First-principles data

When the reaction Cl* + Hf(NMe2)4 → NMe2* + HfCl(NMe2)3 (Hf(NMe2)4 = tetrakis(dimethylamido)hafnium) on chlorinated monoclinic HfO2(-111), with 2.3 terminal Cl and 6.9 bridging Cl per nm² (1.31 nm² cell) is calculated with r2SCAN+rVV10 (remark: this method missed its lab check on barriers; a lower path may exist; includes the strain of a crowded layer), the activation barrier (from the adsorbed state) is 1.40 eV and the transition-state energy (relative to the separated reactants) is 0.67 eV.
We ran transition-state theory on r2SCAN+rVV10 on the reaction [C2H6N]* + Ru(EtCp)2 → EtCp* + [C2H6N]Ru(EtCp) (Ru(EtCp)2 = bis(ethylcyclopentadienyl)ruthenium) at a full inhibitor layer of (dimethylamino)trimethylsilane (bound by SiMe3(NMe2) → SiC3H9* + C2H6N*; 0.7 per nm²) on SiO2 (amorphous, dried, strained exposed Si, 1.4 free OH/nm²) (1.45 nm² cell, gas at 10 Pa) (remark: not checked against measurements; a higher saddle may lie on the way; from a constrained structure, not a true saddle; one patch of a glass that a learned potential made; the slab has a lower form; with estimated vibrations) and found that its log10 of the net rate per site in s⁻¹, ignoring competing reactions (150 °C) is -44.4, its log10 of the net rate per site in s⁻¹, ignoring competing reactions (250 °C) is -36.6 and its log10 of the net rate per site in s⁻¹, ignoring competing reactions (350 °C) is -31.2.
When the reaction Ru(acac)3 → C15H20O6Ru* + H* (by C-H scission; Ru(acac)3 = tris(acetylacetonato)ruthenium) at a full inhibitor layer of bis(dimethylamino)dimethylsilane (bound by SiMe2(NMe2)2 → SiC6H17N2* + ½ H2; 1.9 per nm²), less one molecule per cell, on pristine Ru(0001) (1.57 nm² cell) is calculated with optB88-vdW//r2SCAN+rVV10 (remark: not checked against measurements; the top may be a constrained point on the way into the layer), the transition-state energy (relative to the separated reactants) is -0.60 eV and the shift of the transition-state energy by the inhibitor (inhibited less uninhibited surface, each at its best site) is 2.11 eV.
When bis(ethylcyclopentadienyl)ruthenium adsorbed on a full inhibitor layer of aniline (bound by aniline → C6H6N* + ½ H2; 2.7 per nm²) on pristine W(110) (1.48 nm² cell) is calculated with r2SCAN+rVV10, the shortest distance from the molecule's H to an inhibitor's H is 1.99 Å, the height of the precursor's Ru above the undisturbed layer's top heavy atom is 1.4 Å and the net Bader charge of the adsorbed molecule is -0.01 e.
We ran rev-vdW-DF2//r2SCAN+rVV10 on H2O adsorbed on a full inhibitor layer of butanal (bound by butanal → C4H7O* + ½ H2; 5.6 per nm²) on bare TiN(100) (1.78 nm² cell) (remark: r2SCAN+rVV10 missed its lab check on layers' densities and losses; includes a rearrangement of the surface) and found that its molecular adsorption energy (negative if bound) is -1.00 eV.
We ran r2SCAN+rVV10 on the reaction C2H5S* → C2H4 + SH* at a full inhibitor layer of ethanethiol (bound by EtSH → C2H5S* + ½ H2; 6.1 per nm²) on bare Cu(111) (1.48 nm² cell) (remark: this method missed its lab check on layers' densities and losses; a lower path may exist) and found that its activation barrier is 1.74 eV.